N occupying the oxygen site in a-In2O3, defect of charge 0, nitrogen–indium bonds 2.17, 2.20 and 2.21 Å long | r2SCAN (remark: a learned potential made the glass) | Bader charge of that N: -1.14 e